{"formula": "MnRuIrGa", "sg": "R3m", "xc": "SevenNet-l3i5 (machine-learned potential)", "B_0 [GPa]": 240}
{"formula": "Mg₂CdSnSe₄", "sg": "Pmm2", "xc": "DFT (PBEsol)", "B_0 [GPa]": 63}